Computed values

Q: What does rev-vdW-DF2 give for trigonal Ti2PtS4Se2 [No. 164]?
A: The atomic volume is 19.9 Å^3/atom.

Q: What does GFN1-xTB (tight binding) give for trigonal InGa2As3 [No. 156] (+1.6% biaxial strain in the (10-10) plane, other dimensions held) (remark: without LO-TO splitting)?
A: The highest phonon wavenumber at q = 0 (without LO–TO splitting) is 231 cm^-1.

Q: What does PBE+rVV10L give for WTiCV [R3m]?
A: The D(E) averaged from about 0.2 eV below to about 0.2 eV above EF is 0.777 states/eV per atom and the mean carrier speed at the Fermi energy is 2.299 10⁵ m/s.

Task: estimate the DFT (PBE) result for a sheet of PbO.
Answer: mean nearest-neighbour (NN) spacing 2.349 angstrom, thickness between the outermost atoms 2.380 angstrom, a-axis length 4.051 angstrom and Pb-site bond length averaged over the 4 nearest neighbours 2.349 angstrom

Q: What does HSEsol give for rhombohedral RbGeI3 [R3m]?
A: The computed band gap is 0.53 eV.

Task: estimate the HSEsol result for monoclinic Ca2HfRuO6 [No. 12] (on the lattice of Sr2HfRuO6).
Answer: net magnetization 0.20 μB per atom

Task: estimate the DFT-LDA result for Ta2Mo2O11 [R-3m].
Answer: effective mass of electrons 0.66 m₀

Task: estimate the DFT (r2SCAN) result for orthorhombic BaZnOS (barium zinc oxysulfide) [No. 63].
Answer: low-frequency dielectric constant 15.1

Task: estimate the SCAN result for W3VO8 [C2/m] (on the lattice of Ti3VO8).
Answer: D(E) averaged from about 0.4 eV below to about 0.4 eV above EF 0.607 states/eV per atom

Q: What does DFT (PBE) give for trigonal La2O2Se (lanthanum oxyselenide) [No. 164] (-1% biaxial strain in the (0001) plane)?
A: The strain along the (0001) plane normal is 0.814 %.

Q: What does DFT (PBE) give for Si5C3 [P-43m]?
A: The atomic volume is 12.7 Å^3/atom.

Task: estimate the DFT (r2SCAN) result for TiW [P21/m] (+1.5% biaxial strain in the (001) plane, other dimensions held) (remark: without LO-TO splitting).
Answer: highest phonon wavenumber at q = 0 (without LO–TO splitting) 257 cm^-1

Task: estimate the PET-OMAD-S (machine-learned potential) result for hexagonal TiNbAlC [No. 187].
Answer: C44 114.0 GPa, Poisson's ratio (Voigt–Reuss–Hill average) 0.210, polycrystalline P-wave velocity 7.309 km/s, polycrystalline shear wave velocity 4.430 km/s and Debye characteristic temperature from elastic data 605.9 K

Q: What does PET-OMat-S (machine-learned potential) give for HfFeCo3Ni3 [P4mm] (remark: without LO-TO splitting)?
A: The highest phonon wavenumber at q = 0 (without LO–TO splitting) is 264 cm^-1.

Q: What does DFT (PBE) give for orthorhombic HfZr3O8 [No. 25] (+2% biaxial strain in the (010) plane)?
A: The d_max from O to its first coordination shell is 2.092 angstrom and the strain along the (010) plane normal is -1.557 %.

Q: What does DFT (PBE) give for trigonal PbSc4Te7 [No. 164]?
A: The hole eff. mass (directional harmonic avg.) is 0.452 m₀.